Computed values

Crystal, Symmetry, Case, Method, Result
Mg6Be24Se25S5, Pm, -, HSE06, calculated lowest direct bandgap 2.80 eV
monoclinic K₂₂CaCu₈O₁₆, No. 5, -, r2SCAN+U, calculated lowest direct bandgap 2.24 eV
trigonal BiScTeO₆, No. 163, -, r²SCAN, compression modulus 139 GPa
wurtzite BeS, -, -, DD-RSH-CAM, calculated DD-RSH-CAM minimum direct gap minus fundamental gap 1.61 eV
cubic CdTeSe (201), No. 198, -, r2SCAN+rVV10, surface energy σ 0.44 J m⁻²
tetragonal La₄O₅Te, No. 119, -, r²SCAN, volume 20.5 Å^3/atom
rhombohedral Mg₃Zr₈N₁₁, No. 166, -, r²SCAN, "r2SCAN square-wire resistivity ρ (w = 8 nm, T = 300 K) 47.2 μΩ-cm"
LiAgBeSiTe4, I-4, -, DD-RSH-CAM with spin-orbit coupling, calculated DD-RSH-CAM minimum direct gap minus fundamental gap 0.21 eV
triclinic IrTe₂, No. 2, -, r2SCAN+rVV10, "a-axis plasma frequency 4.42 eV; ωp,b 3.19 eV; c-axis plasma frequency 1.98 eV; plasma frequency maximized over polarization directions 4.42 eV"
cubic Zr₃Pd₃Sb₄, No. 220, -, r²SCAN, mass density 8.58 g/cm3; E_compound − E_competing phases 58 meV per atom; cohesive energy Ec 4.71 eV atom⁻¹
Li5NbO5, C2/m, -, r²SCAN, compression modulus 108 GPa
orthorhombic Be₂AlPSe₂, No. 36, -, HSE06, calculated bandgap energy 3.38 eV
monoclinic Lu₂ZrS₅, No. 12, temperature: 300, "Boltzmann equation in PET-MAD, on a structure that the potential relaxed and DFT didn't", "relative coherence contribution to the lattice thermal conductivity at 300 K (BTE, machine-learned potential) 2.00 %; MLIP-BTE ratio of four-phonon to total scattering for heat-conducting modes at T = 300 K 6.0 %; MFP below which phonons contribute 50% of κ_lat at 300 K (ML potential, BTE) 69.6 nm; lattice thermal conductivity along the a axis at 300 K from the Boltzmann transport equation with a machine learning interatomic potential 2.74 W/(m·K); κL along b at 300 K (BTE, MLIP) 7.96 W/(m·K); lattice contribution to the c-axis thermal conductivity at 300 K from Boltzmann transport theory with a machine learning potential (MLP) 5.32 W/(m·K)"
rhombohedral LiYS₂ (0001), No. 166, -, r²SCAN, ionization potential (IP) 5.00 eV
hexagonal Hf₃Ru₃As₂P, No. 189, spin-orbit: if heavy, "Eliashberg theory (on r2SCAN's linear response, with PBEsol's spin-orbit correction)", "superconducting critical temperature Tc from the isotropic Eliashberg equations 16.2 K; r2SCAN superconducting critical temperature from the anisotropic Eliashberg equations with any spin–orbit coupling (SOC) correction applied 16.9 K; total EPC strength 2.10; logarithmic average phonon frequency ω_log in r2SCAN, including any spin-orbit correction 8.6 meV; electronic heat capacity coefficient calculated with r2SCAN, after any correction for spin-orbit interaction 45.79 mJ/(mol K²); clean-limit London penetration depth (r2SCAN, with any spin-orbit correction) 109 nm"
Fe3RuO6, R3, -, r²SCAN, ΔEf -1.47 eV atom⁻¹
monoclinic RbVCl₆, No. 15, -, r2SCAN+rVV10, volume 24.8 Å^3/atom
tetragonal MgOs₂O₆, No. 136, -, r²SCAN, volume 10.8 Å^3/atom
cubic Ni₆SbO₈, No. 225, "double counting: following, bands: r2scan, kelvin: 600, wavelength: 5000", "r2SCAN+DMFT at 600 K with no U on the anions, paramagnetic, from the conductivity under 0.5 eV", "ħω_p (DMFT, σ(ω) integrated from 0 to 0.5 eV) 1.94 eV"
monoclinic Pt₃HfO₈, No. 10, "temperature: 300, mass of: O, mass: 40.0", "Boltzmann equation in r2SCAN, with O's mass set to 40", "relative coherence contribution to the lattice thermal conductivity at 300 K (BTE, r2SCAN, one element's mass changed) 0.59 %; four-phonon contribution to the total scattering rate of heat-carrying phonons at 300 K with one element's mass modified (BTE, r2SCAN) 4.5 %; phonon MFP at 50% κL accumulation at 300 K from the r2SCAN BTE with the atomic mass of one element modified 80.0 nm; r2SCAN phonon thermal conductivity in the a direction at 300 K from Boltzmann transport theory with one element's mass artificially altered 9.90 W/(m·K); b-direction κph at 300 K from the Peierls–Boltzmann equation at the r²SCAN level, with one element assigned a different atomic mass 53.41 W/(m·K); κph ∥ c (300 K, phonon BTE, DFT-r2SCAN, modified mass for one element) 20.08 W/(m·K)"
rhombohedral MoBO₃ (01-12), No. 167, -, r²SCAN, surface energy σ 1.51 J m⁻²
trigonal Tm₅H₄F₁₁, No. 164, -, r²SCAN, shear modulus μ 42 GPa; Young's modulus 106 GPa
AgBe3AlTe5, P1, -, r2SCAN+rVV10, magnetic moment 0.00 μ_B/atom
monoclinic BiPt₅Se₃, No. 7, -, "r2SCAN, intrinsic part, bands filled at 300 K", spin Hall conductivity (r2SCAN) 176 ħ/e S/cm; r2SCAN spin Hall conductivity with spin polarization parallel to the spin current 458 ħ/e S/cm
delafossite AuAlO₂ (01-12), No. 166, -, r²SCAN, ionization potential (IP) 4.72 eV
rhombohedral Be₃P₂, No. 155, -, r2SCAN+rVV10, ΔEf -0.20 eV atom⁻¹
BS, C2/m, -, r²SCAN, volume 13.8 Å^3/atom
orthorhombic InTaO₃F₂, No. 51, -, HSE06, calculated lowest direct bandgap 3.63 eV; calculated band-gap energy (incl. SOC) 3.63 eV; mass density 6.60 g/cm3; E_compound − E_competing phases 142 meV per atom
monoclinic Rb₂HfO₃ (102), No. 4, -, r²SCAN, surface energy σ 0.54 J m⁻²
rhombohedral LaYZnGaGeAsO₂, No. 160, -, r²SCAN, ΔEf -1.89 eV atom⁻¹
cubic PdAl₂, No. 225, -, LDA, ΔEf -0.66 eV atom⁻¹
rhombohedral HfOS, No. 160, -, HSE06, calculated bandgap energy 2.95 eV